Computed values

Within rev-vdW-DF2, monoclinic yttrium selenide fluoride (YSeF) (space group C2/m) is found to have an electron effective mass m* of 0.70 m_0.
Within LDA, cubic CrIr3 (space group Pm-3m) (-0.75% uniaxial strain along [111]) is found to have a magnetic moment per atom of 0.3 μB per atom.
Within SevenNet-0 (machine-learned potential), monoclinic MnFeCo3Ni3 (space group C2/m) is found to have a ΔHf of 0.0 eV per atom.
cubic CaMg (space group Pm-3m) was studied in HSE, where its calculated electronic band gap equals 0.0 eV.
tetragonal BaVNiP2 (space group I-4m2) was studied in GGA-PBEsol, where its electronic density of states near the Fermi level (within about 0.2 eV) equals 0.450 states/eV per atom, its spin polarization near EF equals 50.21 %, its Hill shear modulus equals 47.30 GPa, its polycrystalline Young's modulus (Hill) equals 119.0 GPa, its elastic constant C11 equals 157.7 GPa and its elastic constant C12 equals 53.08 GPa.
Within r²SCAN, rock-salt ZnS (space group Fm-3m) is found to have a ΔHf of -0.7 eV per atom. Measurements on ZnS (zincblende, F-43m) find a formation enthalpy of -206 kJ/mol (298.15 K).
orthorhombic CuHg2GaSe4 (space group Fmm2) was studied in PET-OMat-S (machine-learned potential), where its V/N equals 26 Å^3/atom.
Y2Al3InN6 (space group P1) was studied in r²SCAN, where its absorption edge at α = 10 μm⁻¹ equals 3.720 eV, its 589 nm reflectivity equals 18.41 %, its n at 589 nm equals 2.503, its absorption index k at 589 nm equals 0.000, its n at 193 nm equals 2.242 and its absorption index k at 193 nm equals 1.620.
orthorhombic CuBiO2 (space group Pma2) (at 5 GPa) was studied in rev-vdW-DF2, where its longest Bi–neighbour distance in the first coordination sphere equals 2.372 Å and its ΔV/V equals -16.63 %.
Within LDA, trigonal Hf3Zr2Se7Te3 (space group P3m1) is found to have an electronic density of states near the Fermi level (within about 0.4 eV) of 0.247 states/eV per atom.
triclinic Na3BrI2 (space group P1) (P1 order with 50% unlike pairs) was studied in TASK, where its calculated electronic band gap equals 6.9 eV.
Within r2SCAN+D3(BJ), monoclinic HfSeTe (space group C2) is found to have a Hf-site bond length averaged over the 4 nearest neighbours of 2.727 Å.